At the GGA-PBEsol level, Pt2Pd7 [P-31m] shows a N(E) within ~0.2 eV of E<sub>F</sub> of 2.062 states/eV per atom, an isotropic shear modulus μ (Hill approximation) of 59.76 GPa, a Young's modulus (Voigt–Reuss–Hill average) of 164.6 GPa, an elastic tensor component C<sub>11</sub> of 321.4 GPa, an elastic tensor component C<sub>12</sub> of 185.7 GPa and an elastic tensor component C<sub>13</sub> of 166.8 GPa. According to r²SCAN, a (110) film of TaPt (approximately 9 Å in thickness, {11-22}-oriented in the parent hexagonal frame, palladium in place of the outermost platinum) has a N(E) within ~0.2 eV of E<sub>F</sub> of 0.728 states/eV per atom. At the HSE03+SOC level, tetragonal Sc<sub>2</sub>HfIn [No. 123] shows a N(E) within ~0.2 eV of E<sub>F</sub> of 0.828 states/eV per atom and a mean carrier speed at the Fermi energy of 3.563 10⁵ m/s. According to LDA, the (100) facet of tetragonal Ca<sub>4</sub>Sb<sub>2</sub>N [No. 139] (11.8 Å thin film) has a N(E) within ~0.2 eV of E<sub>F</sub> of 0.571 states/eV per atom.